Simulation summary

Task: estimate the RPBE ΔSCF on r²SCAN+rVV10 geometries result for a Cl atom (in Cl3Si; bonded to Si) of the adsorbed product of the step SiCl4 → SiCl3* + Cl* on clean Rh(111) (coverage 1.01 × 10¹⁴ cm⁻²) (remark: not checked against measurements; the product may have lower forms).
Answer: Cl 2p3/2 BE shift (after adding the work function of the surface without adsorbates, reference: Cl attached to Si in SiCl4 vapor) -2.55 eV

Task: estimate the HSE06 hybrid DFT result for the complex formed by a vacant B site and N-site C (VB–CN) in BN in F-43m (charge -1, spin 1/2, about Cs symmetry, nucleus: B with 4 N at 1.52 to 1.59 Å, 1.52 Å from the atom with the most spin, mean of 2 alike, the higher in isotropic coupling's size of 2 such) (remark: in a test radical the isotropic part was over 25% off the all-electron value).
Answer: smallest-magnitude principal value of the ¹¹B hyperfine tensor -9.04 MHz, intermediate-magnitude principal value of A(¹¹B) -14.3 MHz, ¹¹B principal hyperfine component Azz (largest in magnitude) -15.5 MHz and core contribution to A_iso(¹¹B) 1.40 MHz

Task: estimate the LAK on r²SCAN geometries result for an O atom (bonded to 2 In and 2 Ga; 2.47 Å from the defect) at interstitial H (charge -1; as H on metal; nearest metals In at 1.8 Å, In at 1.9 Å, Ga at 2.9 Å, Ga at 3.0 Å and Ga at 3.1 Å) in amorphous In-Ga-Zn oxide (In:Ga:Zn = 3:2:1) (remark: such values missed their lab check; a learned potential made the glass; usually not the lowest form at this charge; includes a lasting rearrangement of the glass).
Answer: ¹⁷O QCC (C_Q) -2.88 MHz

Task: estimate the RPBE//rev-vdW-DF2 result for HCOOH on Cp-precovered Ru(0001) (1.3 Cp/nm²) (slab cell with a surface area of 1.59 nm²) (remark: the same calculation in rev-vdW-DF2 missed its lab check on clean surfaces).
Answer: adsorption energy E_ads (negative = bound) -0.07 eV

Task: estimate the B3LYP-D4/C-PCM result for the 1st intermediate of Al-N cleavage by aq. HF2⁻ (Al(OH)2(H2O)-NHAl(OH)2(H2O), cluster model for AlN) (3 further explicit waters, etchant at 1 mol/L, a path on which the metal first binds the new group; at this point: with the bond whole and a new group other than water on the metal).
Answer: new bond–leaving group bond angle 91 °

Q: What does binary-encounter-Bethe (BEB) theory on G0W0 levels//ωB97X-D3(BJ) give for gaseous SiBr(OMe) (name: bromo(methoxo)silicon) (remark: this method missed its lab check)?
A: The maximum of the total ionization cross section σ_ion(E) for electron collisions is 12.3 Å².

Q: What does PBEsol ΔSCF on r²SCAN geometries give for the complex formed by Al-site Y and Al-site Si (YAl–SiAl) in wurtzite AlN (charge +1, atom: Si with 4 N at 1.73 to 1.79 Å, part of the defect) (remark: such values missed their lab check; the frozen core may make Si's shifts 10 to 20% too large)?
A: The Si 2p core-level binding energy shift relative to substitutional Si on the Al site in charge state +1 is -0.14 eV.

Task: estimate the r2SCAN meta-GGA result for an O atom (bonded to 1 In, 1 Ga and 1 Zn; 2.23 Å from the defect) at an O vacancy with one H 4.0 Å away (charge -1; as H on metal; the missing O was bonded to 1 In, 1 Ga and 1 Zn; the metals nearest to the vacant site are Ga at 1.4 Å, In at 1.7 Å, Zn at 2.2 Å, Zn at 3.3 Å and In at 3.5 Å) in amorphous InGaZnO4 (remark: not checked against measurements; a learned potential made the glass; metals trap two of the electrons, and in HSE06 such forms are almost never as stable as charge +1; without the cell's charged background, about 0.2 eV higher per unit of positive charge; with the core hole its sign may differ).
Answer: ΔEB(O 1s, initial state) with respect to the pristine-film O average -0.65 eV and initial-state oxygen 1s core-electron binding energy minus that of the same atom without the defect -0.20 eV

Task: estimate the r²SCAN+rVV10 result for SiMe3(NHSiMe3) adsorbed on bare hexagonal La2O3(0001) (molecular adsorption, coverage 0.83 nm⁻²) (remark: not checked against measurements).
Answer: adsorption energy (negative if bound) -0.87 eV

Q: What does HSE06 hybrid DFT give for interstitial O near the Ge(001)/GeO2 interface (3.8 Å into the Ge from interface 1, bonded to 2 Ge at charge 0) (remark: one site in one model; shallow levels aren't counted)?
A: The stable defect charge state q from VBM to CBM of Ge is 0.00 e.

Task: estimate the HSE06-D3(BJ)//r²SCAN+rVV10 result for the reaction NH3 → NH2* + H* (dissociative adsorption) on bare m-WO3(001) (in-plane supercell area 1.08 nm²) (remark: r2SCAN+rVV10 missed its lab check on barriers; the saddle may be that of another motion).
Answer: energy barrier measured from the adsorbed state 2.17 eV, TS energy vs. separated reactants 0.78 eV and ΔE‡_rev 0.04 eV

Q: What does PBEsol on r²SCAN geometries give for Al-site K (KAl) in PtAl2 in Fm-3m (remark: not checked against measurements)?
A: The K impurity formation energy, referenced to bulk K and bulk Al is 3.73 eV.

Task: estimate the r²SCAN on HSE06 geometries result for the complex formed by Si-site Mg and Si-site C (MgSi–CSi) in beta-Si3N4 (charge -1, spin 1/2, about C1 symmetry, nucleus: Si with 4 N at 1.70 to 1.75 Å, 1.7 Å from the atom with the most spin).
Answer: spin-up minus spin-down electron count in the atom's Voronoi cell 0.007 electrons

Task: estimate the r2SCAN meta-GGA result for interstitial P in TaN in P-62m (another low site, P takes a site of N and pushes that atom out, P next to 5 Ta and 3 N, host N displaced off the lattice sites, 0.19 Å from the nearest ideal N site).
Answer: Bader charge on P -1.16 e and P Bader volume 15.0 Å^3

Q: What does r2SCAN meta-GGA give for an O atom (bonded to 1 In and 2 Ga; 2.90 Å from the defect) (the lower in shift of 2 such) at an O vacancy holding two H (charge 0; as two H on metals; the missing O was bonded to 2 In and 1 Ga; nearest metals Ga at 1.9 Å, Ga at 2.7 Å, In at 2.9 Å, Ga at 3.2 Å and In at 3.3 Å) in amorphous ternary oxide containing indium and gallium in a mole ratio of 1 to 2 (remark: not checked against measurements; a learned potential made the glass; with the core hole its sign may differ)?
A: The ΔEB(O 1s, initial state) with respect to the pristine-film O average is -0.71 eV and the initial-state oxygen 1s core-electron binding energy minus that of the same atom without the defect is -0.31 eV.

Task: estimate the DFT-LDA result for wurtzite AlN with Ca on 4.17% of the cation sites and Ge on 4.17% of the cation sites (stress-free, one quasi-random Al44Ca2Ge2N48 cell, uniform polarization reversal through the layered hexagonal structure) (remark: the same calculation in r2SCAN+rVV10 missed its lab check; real films switch at far lower fields).
Answer: forward intrinsic coercive field (maximum-slope estimate from the switching path) 28.7 MV/cm and intrinsic coercive field from the maximum slope of the switching path, backward 29.1 MV/cm

Task: estimate the r2SCAN meta-GGA result for Pca2₁ HfO2 with 6.25% Nd on cation sites, compensated by vacancies on 1.56% of O sites (0% biaxial strain relative to the polar phase's (111) plane, lowest-energy orientation for this phase, one Hf30Nd2O63 SQS cell) (remark: not checked against measurements).
Answer: ΔE relative to the polar Pca2_1 film 0.0 meV per formula unit

Task: estimate the transition-state theory on HSE06-D3(BJ)//r²SCAN+rVV10 with a CCSD(T) cluster correction result for the reaction O-NbF4* + H2O → O-NbF3(OH)* + HF (co-reactant's ligand exchange; following O-H* + NbF5 → O-NbF4* + HF; the grafted Nb is bonded to one O and one OH of the surface) on α-cristobalite SiO2(101) with 4.9 single silanols per nm² (1.63 nm² cell) (remark: r2SCAN+rVV10 missed its lab check on barriers; the products lie above the transition state).
Answer: log10 surface reaction rate constant (s⁻¹, from the adsorbed state, 400 °C) 5.8

Q: What does DD-r²SCAN give for O-site C (CO) in bixbyite In2O3 (total magnetization (μB): 0 for q = +6, 1 for q = +5) (remark: it has rearranged away from the named sites; one charge is never the lowest (negative U); an unsure charge correction; the host also self-traps holes; such values missed their lab check)?
A: The luminescence band width at 0 K for capture of a hole by the defect with charge +5 is 0.43 eV.

Task: estimate the HSE06 ΔSCF on r²SCAN geometries result for a Ga atom (neighbours O at 1.88, 1.93, 1.95, 1.95 and 1.98 Å; nearest metal Zn at 2.90 Å; 2.38 Å from the defect) at interstitial H (charge +1; as a hydroxyl; nearest metals Ga at 2.4 Å, In at 2.6 Å, Ga at 2.6 Å, In at 2.9 Å and In at 2.9 Å) in In-Ga-Zn oxide (amorphous, 3:1:1 metal atomic ratio) (remark: not checked against measurements; a learned potential made the glass; without the cell's charged background, about 0.2 eV higher per unit of positive charge).
Answer: core-electron binding energy shift ΔCEBE of Ga 2p from the Ga mean in the defect-free film 0.04 eV

Q: What does HSE06 hybrid DFT give for interstitial H (charge 0; as H on metal; nearest metals Zn at 1.8 Å, Zn at 1.8 Å, Ga at 2.5 Å, Zn at 2.9 Å and Zn at 3.0 Å) in In-Ga-Zn oxide (amorphous, 1:1:2 metal atomic ratio) (remark: not checked against measurements; a learned potential made the glass; the structure isn't a minimum in HSE06)?
A: The energy gained per defect on disproportionation into the two neighbouring charge states, positive if this form is never stable, hydride only at -1 is 2.40 eV.

Task: estimate the r²SCAN+rVV10 + transition-state theory with a kT/h prefactor result for a near-interface Si-N bond (regular, non-defective) in Si3N4 on polar-face Al0.25Ga0.75N (1.1 Å into the amorphous Si3N4 from interface 2, the N face, (000-1), of Al0.25Ga0.75N against Si3N4, total charge 0, reaction: Si-N + HF → Si-F + H-N) (remark: one path at one site in one model; the bonds that change differ from those named; may include a change elsewhere in the stack; not checked against measurements).
Answer: log10(k_forward [s⁻¹]), ZPE included, at 125 °C -26.6, log10(k_forward [s⁻¹]), ZPE included, at 400 °C -10.3, log10 of the backward rate constant in s⁻¹, including ZPE correction, at 125 °C -29.8 and log10 of the backward rate constant in s⁻¹, including ZPE correction, at 400 °C -12.1

Task: estimate the RPBE//rev-vdW-DF2 result for SiHI2* → SiI2* + H* on the Si/Ti-terminated C54-TiSi2(131) surface (lattice parameters a < b < c) (remark: not checked against measurements).
Answer: ΔrE for separately adsorbed species 0.33 eV

Task: estimate the HISS result for interstitial O near the interface of amorphous Al2O3 on amorphous In3GaZn2O8 (2.3 Å into the amorphous Al2O3 from interface 1, bonded to 2 O at charge +2, bonded to 1 Al + 1 In + 1 Zn at charge -2, Fermi level at the VBM of amorphous In3GaZn2O8, against O2 molecules) (remark: one site in one model; its depth differs with its charge; not checked against measurements).
Answer: E_f (q = +1) -0.13 eV, E_f (q = -1) 3.68 eV and E_f (q = -2) 6.15 eV